Simulation summary

- AlGaY2O6 (#14): DFT (r2SCAN) ε_inf 3.99, frequency of the lowest-lying optic mode at the zone centre 122 cm⁻¹, maximum phonon frequency ω_max at Γ (with NAC) 718 cm⁻¹
- VTa3P4 (#194), spin polarisation off: DFT (r2SCAN) crystal density 9.78 g/cm3, E_coh 6.23 eV per atom, electronic density of states at the Fermi level N(EF) 0.376 per eV per atom
- Zr2BaN3 (#164): DFT (r2SCAN) formation energy from the elements -1.62 eV per atom
- Hf15AcLaSr15O48 (#1), compare: mixture: DFT (LDA) calculated LDA band gap 3.85 eV
- GaZnSbTe (#31): r2SCAN+rVV10 atomic volume 28.3 A^3/atom
- CaMg2Zr3N6 (Fddd), (131) surface: DFT (r2SCAN) γ_surf 1.36 J/m^2
- Heusler AlHfPd2, (111)-oriented surface: DFT (r2SCAN) γ_surf 1.73 J/m^2
- InTlS2-III, Cd-for-In substitution: a hydrogen-like model (on r2SCAN+rVV10's band mass) (remark: a hydrogen-like estimate) min(ET − EV, EC − ET) for the deepest defect level 0.01 eV, dopant acceptor ionization energy EA − EV 0.01 eV
- Li2InGaSi2Te2Se6 (P1): r2SCAN+rVV10 net magnetic moment μ 0.00 Bohr magnetons per atom
- ZrSi (I41/amd): DFT (r2SCAN) crystal density 5.62 g/cm3, E_hull (compound itself excluded from the hull) 10 meV atom⁻¹, E_coh 6.15 eV per atom, electronic density of states at the Fermi level N(EF) 0.27 per eV per atom [experiment: ZrSi (Pnma): density = 5.6 g/cm³]
- double perovskite MgCa2TeO6, (110)-oriented surface: DFT (r2SCAN) γ_surf 1.55 J/m^2
- Be2GeSiP4 (I-42m): r2SCAN+rVV10 formation energy from the elements -0.39 eV per atom
- SnYF7 (#4): r2SCAN+rVV10 electron density-of-states effective mass 0.80 mₑ, hole DOS mass 16.01 mₑ, minimum energy separation to the next conduction band for states near the CBM 0.85 eV, effective electron mass mn* in the direction of lowest mass 0.78 mₑ, maximum directional electron effective mass 0.90 mₑ, abs(Ec↑ − Ec↓) 0.00 eV
- NbRuSi2 (Pbam): DFT (r2SCAN) net magnetic moment μ 0.00 Bohr magnetons per atom
- Cr3Si-type PtMo3, (310)-oriented surface: DFT (r2SCAN) work function φ 4.44 eV
- Zn4As2Se (#122): r2SCAN+rVV10 atomic volume 24.7 A^3/atom
- Al2IrLi (#225), (111)-oriented surface: RPBE Ead of H using RPBE -0.23 eV
- La3NaSiS3 (#214): hybrid DFT (HSE06) calculated minimum direct band gap 0.40 eV, calculated energy gap including spin-orbit interaction 0.19 eV
- Ta3Ca2C5 (#10): DFT (r2SCAN) atomic volume 13.0 A^3/atom
- TlSbF6 (#148): DFT (r2SCAN) B0 20 GPa
- Sc3CsO5 (#155): DFT (r2SCAN) formation energy from the elements -3.35 eV per atom
- Ga2Bi4O9 (#14): hybrid DFT (HSE06) calculated minimum direct band gap 3.83 eV, calculated energy gap including spin-orbit interaction 3.49 eV
- VCuAgRbTe4 (#40): DFT (r2SCAN) net magnetic moment μ 0.00 Bohr magnetons per atom
- CuHo8Li7O16 (#6): DFT (r2SCAN) formation energy from the elements -3.14 eV per atom